Calculated properties

* alpha-quartz SiO2 (P3221, #154), Hf_Si-H_i, charge 0, spin 1/2, about C1 symmetry, nucleus: O with 2 Si at 1.61 Å, 2.46 Å from the atom with the most spin: r2SCAN on HSE06 geometries (remark: this charge is never the stable one) quadrupole coupling eQVzz/h of ¹⁷O -5.13 MHz, net spin on the atom (in its Voronoi cell) 0.017 electrons
* interstitial hydrogen in amorphous InGaZnO4, charge +1, as a hydroxyl whose O is bonded to Ga at 2.02 Å, Zn at 2.02 Å, Ga at 2.08 Å, with the next O 2.23 Å from H: DFT-r2SCAN (remark: a learned potential made the glass; this method's wavenumbers just missed their lab check) harmonic O-H stretch wavenumber 3677 cm-1, O-H bond length 0.970 Å, Bader charge of H 0.61 e
* amorphous HfO2 with 6.7 OH per nm², reaction C3H9Si* + H2O → C3H10OSi + H* at a full inhibitor layer of hexamethyldisilazane (bound by SiMe3(NHSiMe3) + H* → SiC3H9* + SiC3H11N; 2.5 per nm²), 1.19 nm² cell: ωB97M-V//r2SCAN+rVV10 (remark: r2SCAN+rVV10 missed its lab check on layers' densities and losses; one patch of a glass that a learned potential made) activation barrier (from the adsorbed state) 2.18 eV, transition-state energy (relative to the separated reactants) 1.16 eV, reaction energy (from the separated reactants to the adsorbed products) -0.34 eV, reaction energy (from the separated reactants to the separated products) 0.51 eV, desorption energy of the gaseous product 0.85 eV
* HCOO adsorbed on Mo(321), 1.11 nm² cell: rev-vdW-DF2 (remark: a forced packing, past saturation) mean formation energy per adsorbate (12.6 per nm², against H2O(g), CH4(g) and H2(g)) 1.01 eV
* 4H-SiC (P63mc, #186), Al_Si defect, 4H polytype, charge -1, on the Si site with 4 C at 1.89 to 1.90 Å: DFT-r2SCAN (remark: such values missed their lab check) initial-state C 1s binding-energy shift from the perfect crystal (mean over 4 atoms 2.0 Å from the defect's centre) -1.08 eV
* 0.25 ML O(hcp)/Ru(0001)-(2×2), C atom (bonded to 3 H and Si; one of 3 alike) of intact adsorbed SiMe3F, coverage 0.99 per nm²: r2SCAN ΔSCF on r2SCAN+rVV10 geometries (remark: its lab check passed, but had no case like this; the hole is probably overscreened in this small cell) core-level C 1s binding energy (from the Fermi level, calibrated to one measured line) 284.36 eV
* β-Si3N4, Au_Si defect, net spin 0 μB at charge -1 and 1 μB at charge -2, in a metastable form at charge -2: DFT-r2SCAN (remark: the spin is unsure) mass-weighted displacement ΔQ between the charge states (-1/-2) 1.28 amu^½ Å, largest displacement of an atom between the charge states (-1/-2) 0.08 Å
* TiN (Fm-3m, #225), unsupported nanowire of diameter 0.79 nm with its axis along [111], made, 38 atoms per repeat, as Ti19N19: RPBE on rescaled r2SCAN geometries density of states at the Fermi level 0.720 states/(eV atom)